Simulation summary

Task: estimate the r²SCAN result for tetragonal ScTa$_8$ (I4/mmm, no. 139).
Answer: volumetric mass density 14.84 g/cm3, average nearest-neighbor distance ⟨d$_{NN}$⟩ 2.814 Å, lattice parameter a 10.01 Å, unit cell dimension c 3.334 Å and average distance between Ta and its 8 nearest neighbours 2.879 Å

Task: estimate the r²SCAN result for Lu$_\text{Sn}$ in D019 Ni$_3$Sn (1 in 6).
Answer: ΔE$_{sub}$ -0.53 eV

Task: estimate the PBEsol result for a neutral Co vacancy in MoIr2Co (Cmcm) (32-atom cell, from the pure elements).
Answer: ΔE$_f$ 2.30 eV

Q: What does PBEsol give for trigonal ordered TiTa$_{0.5}$Nb$_{0.5}$C (P3m1, no. 156)?
A: The density of electronic states g(E) within roughly 0.4 eV on either side of the Fermi level is 0.732 states/eV per atom.

Q: What does PET-OMAD-S (machine-learned potential) give for rhombohedral Ag$_6$Cu (R$\bar{3}$, no. 148)?
A: The bulk modulus K is 116 GPa.

Task: estimate the SevenNet-l3i5 (machine-learned potential) result for orthorhombic V$_{11}$Fe (Immm, no. 71).
Answer: bulk modulus K 164 GPa

Task: estimate the r2SCAN+rVV10+SOC result for orthorhombic Ca$_2$SnTe$_3$ (Immm, no. 71).
Answer: calculated direct gap E$_g$,dir 1.361 eV

Task: estimate the PBEsol result for MgScRhPd (F-43m).
Answer: bulk modulus K 129 GPa

Q: What does PET-MAD-S 1.6 (machine-learned potential) give for the (11-20) surface of LiLuTe2 (P-3m1) (4.2 Å film)?
A: The surface energy γ is 0.34 J m-2.

Q: What does optB88-vdW give for orthorhombic Na$_4$C$_4$P$_3$N (Fmm2, no. 42)?
A: The calculated band-gap energy is 2.50 eV.

Task: estimate the r²SCAN result for Sn$_\text{Au}$ (q = 0) (next to 1 Ag, 6 In and 1 Sn) in triclinic AgIn$_6$Au$_5$Sn$_3$ (P1, no. 1) (30-atom cell, from the pure elements).
Answer: ΔE$_f$ 1.17 eV

Q: What does optB86b-vdW give for orthorhombic MoPt$_2$Si$_3$ (Pmc2$_1$, no. 26) (remark: doubtful: it includes the strain energy of another functional's geometry)?
A: The formation energy is -0.61 eV atom⁻¹.